compound & space group & theory & remark & energy of formation [eV/atom] \\
\hline
As1 Au1 Sr2 & R$\bar{3}$m, rhombohedral & rMS-RPBEl & - & -0.9 \\
Ca1 Ga2 O7 Sb2 & R32, rhombohedral & RPA@r2SCAN & - & -2.0 \\
SrAl2Te4 & I422 & SCAN & doubtful: it includes the strain energy of another functional's geometry & -0.9 \\
Ir1 Nb7 & I4/mmm, tetragonal & DFT-r2SCAN & - & -0.2 \\
Ag1 Cs1 F6 Pt1 & P312, trigonal & r2SCAN+D3(BJ)-ATM & doubtful: it includes the strain energy of another functional's geometry & -1.9 \\
Br1 Cs2 I3 Sn1 & I4mm, tetragonal & GAM & doubtful: it includes the strain energy of another functional's geometry & -1.2 \\
Ag1 Ca2 Si1 & Fm$\bar{3}$m, cubic & DFT-PBEsol & - & -0.4 \\
Ba3SrSn2S8 & C2 & MS0 & - & -1.6 \\